C$_{6}$H$_{6}$BBrO$_{2}$ (P$\bar{1}$); r2SCAN+rVV10; Bader volume averaged over C sites 11.4 Å3; Bader volume averaged over H sites 4.9 Å3; Bader volume averaged over B sites 2.0 Å3; Bader volume averaged over O sites 17.4 Å3; Bader volume averaged over Br sites 37.5 Å3
Ba$_{2}$InSe$_{5}$Sm (Cmc2$_{1}$); r2SCAN+rVV10; Bader volume averaged over Ba sites 27.0 Å3; Bader volume averaged over Sm sites 18.8 Å3; Bader volume averaged over In sites 20.1 Å3; Bader volume averaged over Se sites 35.6 Å3
In2CrF4 (P2/m); r2SCAN+U+rVV10; Bader volume averaged over In sites 23.8 Å3; Bader volume averaged over Cr sites 10.2 Å3; Bader volume averaged over F sites 14.1 Å3
CaCl$_{12}$Mn$_{5}$ (C2/m); r2SCAN+U+rVV10; Bader volume averaged over Ca sites 12.7 Å3; Bader volume averaged over Mn sites 11.4 Å3; Bader volume averaged over Cl sites 29.4 Å3
CaCs$_{2}$InSb$_{2}$ (Ibam); r2SCAN+rVV10; Bader volume averaged over Cs sites 43.3 Å3; Bader volume averaged over Ca sites 16.5 Å3; Bader volume averaged over In sites 29.3 Å3; Bader volume averaged over Sb sites 54.4 Å3
BeCl$_{4}$GaNa (P2$_{1}$/m); r²SCAN; Bader volume averaged over Na sites 9.7 Å3; Bader volume averaged over Be sites 1.8 Å3; Bader volume averaged over Ga sites 25.1 Å3; Bader volume averaged over Cl sites 32.2 Å3
Al$_{2}$NbTi$_{5}$ (I4/mmm); r²SCAN; Bader volume averaged over Ti sites 13.6 Å3; Bader volume averaged over Nb sites 24.8 Å3; Bader volume averaged over Al sites 21.2 Å3
Ba$_{4}$SnTe$_{5}$ (I4); r2SCAN+rVV10; Bader volume averaged over Ba sites 29.6 Å3; Bader volume averaged over Sn sites 30.1 Å3; Bader volume averaged over Te sites 53.2 Å3
In$_{3}$RuSc$_{3}$Si$_{2}$ (P$\bar{6}$2m); r²SCAN; Bader volume averaged over Sc sites 12.2 Å3; Bader volume averaged over Ru sites 23.0 Å3; Bader volume averaged over In sites 21.0 Å3; Bader volume averaged over Si sites 26.6 Å3
La$_{3}$ScSr$_{3}$Te$_{8}$ (R$\bar{3}$m); r2SCAN+rVV10; Bader volume averaged over Sr sites 20.4 Å3; Bader volume averaged over La sites 24.4 Å3; Bader volume averaged over Sc sites 12.8 Å3; Bader volume averaged over Te sites 49.2 Å3
N$_{3}$Sc$_{3}$Zr (I$\bar{4}$3m); r²SCAN; Bader volume averaged over Sc sites 10.0 Å3; Bader volume averaged over Zr sites 20.6 Å3; Bader volume averaged over N sites 14.1 Å3
C$_{6}$H$_{18}$B$_{10}$O$_{2}$ (P$\bar{1}$); r2SCAN+rVV10; Bader volume averaged over C sites 9.0 Å3; Bader volume averaged over H sites 8.7 Å3; Bader volume averaged over B sites 5.8 Å3; Bader volume averaged over O sites 16.8 Å3
BaIn$_{12}$Pd$_{6}$ (R$\bar{3}$m); r²SCAN; Bader volume averaged over Ba sites 30.7 Å3; Bader volume averaged over Pd sites 21.8 Å3; Bader volume averaged over In sites 22.0 Å3
MgPtSr (Pnma); r²SCAN; Bader volume averaged over Sr sites 19.6 Å3; Bader volume averaged over Mg sites 8.5 Å3; Bader volume averaged over Pt sites 43.9 Å3
Pd$_{5}$Sr$_{2}$Zn$_{4}$ (Fmmm); r²SCAN; Bader volume averaged over Sr sites 19.4 Å3; Bader volume averaged over Pd sites 22.4 Å3; Bader volume averaged over Zn sites 15.8 Å3
Ag$_{4}$In$_{9}$Y$_{11}$ (Cmmm); r²SCAN; Bader volume averaged over Y sites 17.9 Å3; Bader volume averaged over Ag sites 27.4 Å3; Bader volume averaged over In sites 33.4 Å3
AcOPRe (P4/nmm); r²SCAN; Bader volume averaged over Ac sites 22.2 Å3; Bader volume averaged over Re sites 18.4 Å3; Bader volume averaged over P sites 21.1 Å3; Bader volume averaged over O sites 13.6 Å3
CuO$_{14}$S$_{2}$Tb$_{2}$Te$_{2}$ (P$\bar{1}$); r2SCAN+U; Bader volume averaged over Tb sites 13.6 Å3; Bader volume averaged over Cu sites 8.9 Å3; Bader volume averaged over Te sites 18.0 Å3; Bader volume averaged over S sites 3.5 Å3; Bader volume averaged over O sites 14.5 Å3
Sr2Cu2HfS5 (C2/m); r²SCAN; Bader volume averaged over Sr sites 18.4 Å3; Bader volume averaged over Cu sites 12.8 Å3; Bader volume averaged over Hf sites 12.5 Å3; Bader volume averaged over S sites 26.3 Å3
PuRa$_{3}$Se$_{7}$ (Imm2); r2SCAN+rVV10; Bader volume averaged over Ra sites 31.1 Å3; Bader volume averaged over Pu sites 19.8 Å3; Bader volume averaged over Se sites 34.5 Å3
CrMn$_{5}$Ti$_{4}$ (P4/mmm); r²SCAN; Bader volume averaged over Ti sites 10.7 Å3; Bader volume averaged over Cr sites 13.4 Å3; Bader volume averaged over Mn sites 16.7 Å3
PSeTh (P4/nmm); r²SCAN; Bader volume averaged over Th sites 20.7 Å3; Bader volume averaged over P sites 21.4 Å3; Bader volume averaged over Se sites 28.3 Å3
RuPdAl2 (P4/mmm); r²SCAN; Bader volume averaged over Ru sites 22.8 Å3; Bader volume averaged over Pd sites 20.8 Å3; Bader volume averaged over Al sites 5.5 Å3
C$_{10}$H$_{12}$Br$_{2}$O$_{2}$ (P$\bar{1}$); r2SCAN+rVV10; Bader volume averaged over C sites 9.1 Å3; Bader volume averaged over H sites 6.0 Å3; Bader volume averaged over O sites 13.3 Å3; Bader volume averaged over Br sites 37.3 Å3